Simulation summary

| compound | functional | remark | result |
|---|---|---|---|
| P63/mmc La(0001) on I-42d AgInTe2(001) | r2SCAN+rVV10 with HSE06 band edges | this method failed a lab check: a barrier's change between two metals on one substrate | n-type SBH 0.115 eV; p-type SBH 0.682 eV |
| Pmn2$_{1}$ WTe$_{2}$(001)/Pnma SrH$_{2}$(100) stack | r2SCAN+rVV10 with HSE06 band edges | this method failed a lab check: a barrier's change between two metals on one substrate | n-type SBH 3.11 eV; p-type SBH 1.10 eV |
| Cmcm YSi(010)/P4$_{2}$/n Ag$_{4}$SiO$_{4}$(101) stack | r2SCAN+rVV10 with HSE06 band edges | this method failed a lab check: a barrier's change between two metals on one substrate | n-type SBH 0.584 eV; p-type SBH 1.21 eV |
| P6$_{3}$/mmc Ti$_{3}$AlC$_{2}$(0001)/I4$_{1}$/a AgTcO$_{4}$(101) stack | r2SCAN+rVV10 with HSE06 band edges | this method failed a lab check: a barrier's change between two metals on one substrate | n-type SBH 0.0127 eV; p-type SBH 2.50 eV |
| Ti$_{5}$Ge$_{3}$/SiGe(001) Schottky contact | r2SCAN with HSE06 band edges | - | n-type SBH 0.569 eV; p-type SBH 0.466 eV |
| P63/mmc C(0001) on R-3c IrF3(0001) | r2SCAN+rVV10 with HSE06 band edges | this method failed a lab check: a barrier's change between two metals on one substrate | n-type SBH 2.12 eV; p-type SBH 1.11 eV |
| single-layer SnSe/Mg(0001) | r2SCAN+rVV10 with HSE06 band edges | this method failed a lab check: a barrier's change between two contacts, against spectra | n-type SBH 0.465 eV; p-type SBH 1.08 eV |
| C2 Ni$_{5}$Ge$_{3}$(100)/P6$_{3}$/mmc InSe(0001) stack | r2SCAN+rVV10 with HSE06 band edges | this method failed a lab check: a barrier's change between two metals on one substrate | n-type SBH 0.448 eV; p-type SBH 0.674 eV |
| R-3m PtCoO$_{2}$(0001)/Pbca HfO$_{2}$(011) stack | r2SCAN+rVV10 with HSE06 band edges | this method failed a lab check: a barrier's change between two metals on one substrate | n-type SBH 2.40 eV; p-type SBH 3.61 eV |
| P2$_{1}$3 CoSi(110)/F-43m ScPtSb(110) stack | r2SCAN+rVV10 with HSE06 band edges | this method failed a lab check: a barrier's change between two metals on one substrate | n-type SBH 0.610 eV; p-type SBH 0.167 eV |
| Li/InGaP$_{2}$(001) Schottky contact | r2SCAN with HSE06 band edges | this method failed a lab check: a barrier's change between two contacts on one III–V crystal; this method failed a lab check: a barrier's change between two nitrides or other such compounds on Si or Ge | n-type SBH 0.0758 eV; p-type SBH 1.66 eV |
| Ni(111) on CdF2(110) (fluorite structure) | r2SCAN+rVV10 with HSE06 band edges | - | n-type SBH 0.569 eV |